Calculated properties

rev-vdW-DF2 run on hydroxylated hexagonal La2O3(0001) surface with 10.0 OH/nm², band of the O-H stretch of weakly hydrogen-bonded OH bonded to three La (one mode per cell) at the reacting site after the step O-H* + O-HfCl3* → (O)2HfCl2* + HCl (earlier: HfCl4 binds at O-H and loses Cl as HCl), 1.2 nm² cell (remark: one of several forms of this termination; the product may have lower forms) finished: average length of the bonds undergoing the stretching vibration = 0.974 Å
r2SCAN+rVV10//rev-vdW-DF2 run on reaction Hf(CH3)2Cp2(g) + SiCl4(g) + 9 H2(g) → HfSi(s) + 9/2 C2H4(g) + 3 CH4(g) + 4 HCl(g) (remark: this method missed its lab check, putting depositions too far uphill) finished: reaction energy without zero-point or thermal corrections = 0.95 eV, thermodynamic driving force as ΔG of reaction at 200 °C, each gas at 1 bar = 0.66 eV, thermodynamic driving force as ΔG of reaction at 300 °C, each gas at 1 bar = 0.39 eV, thermodynamic driving force as ΔG of reaction at 400 °C, each gas at 1 bar = 0.16 eV
HSE06 run on AlN, Mo_Al, net spin 1 μB at charge +2 and 2 μB at charge +1 (remark: such barriers missed their lab check, and real ones can be far lower) finished: ΔEb for h⁺ capture (Marcus), initial charge state +1 = 0.24 eV
r2SCAN+rVV10 run on a shorted capacitor of wurtzite Al0.86B0.14N (0001) between Nb-ended NbN(111) electrodes, 8 cation planes thick, ordered alloy with zigzag chains of the rarer cation, rock-salt NbN strained to fit the film, single domain, planes counted from the interface that the polarization points away from (remark: not checked against measurements; an electrode reconstructed; an interface reacted) finished: average atoms-in-molecules (AIM) charge per cation in cation layer 1 = 2.35 e, average atoms-in-molecules (AIM) charge per cation in cation layer 2 = 2.36 e, average atoms-in-molecules (AIM) charge per cation in cation layer 3 = 2.36 e, average atoms-in-molecules (AIM) charge per cation in cation layer 4 = 2.36 e, average atoms-in-molecules (AIM) charge per cation in cation layer 5 = 2.36 e, average atoms-in-molecules (AIM) charge per cation in cation layer 6 = 2.36 e
transition-state theory on HSE06-D3(BJ)//r2SCAN+rVV10 run on β-Si3N4 (0001) surface with NH2 and NH densities of 6.0 and 6.0 nm⁻², respectively, reaction N-SiH2(NEt2)* + NH2 → N-SiH2(NH2)* + NEt2 (ligand's substitution by a radical; following N-H* + SiH2(NEt2)2 → N-SiH2(NEt2)* + HNEt2; the grafted Si is bonded to one NH of the surface), 1.50 nm² cell (remark: not checked against measurements) finished: base-10 logarithm of the rate constant (s⁻¹) at 300 °C, with the start of the path as the reference state = 8.7, base-10 logarithm of the rate constant (s⁻¹) at 400 °C, with the start of the path as the reference state = 9.0
transition-state theory with Eckart tunneling on CCSD(T)//ωB97X-D3(BJ) (ωB97X-V for some structures) run on the gas-phase ligand exchange WH(O)F3 + AlH3 → WH2(O)F2 + AlH2F (remark: not checked against measurements; in ωB97M-V at 300 °C it's limited by collisions, so only an upper bound; overstated, as the saddle lies below the reactants; the pair may be trapped as a complex; its basis overbinds saddles with such heavy atoms, so the barrier is probably too low) finished: log10(k∞/cm³ molecule⁻¹ s⁻¹) at 100 °C = -9.4, log10(k∞/cm³ molecule⁻¹ s⁻¹) at 200 °C = -9.3, log10(k∞/cm³ molecule⁻¹ s⁻¹) at 300 °C = -9.3, log10(k∞/cm³ molecule⁻¹ s⁻¹) at 400 °C = -9.3
r2SCAN run on rhombohedral perovskite LaAlO3, Ag_i, in the lowest form on its migration path (remark: rough, as the host's stress is far from linear; a rival form or path lies close; not checked against measurements) finished: relaxation volume for q = +1, EF at the VBM = 23.9 Å^3, charge-state +1 relaxation volume, Fermi level pinned to the conduction band edge = 23.0 Å^3
r2SCAN+rVV10 run on Pca2₁ ZrO2 with Ca on 6.25% and Nb on 12.5% of the cation sites, stress-free, one quasi-random Zr26Nb4Ca2O64 cell, uniform polarization reversal with the polar and spacer layers swapping roles finished: cell volume per cation at the saddle point = 34.02 Å^3, calculated E_gap (at the transition state) = 3.45 eV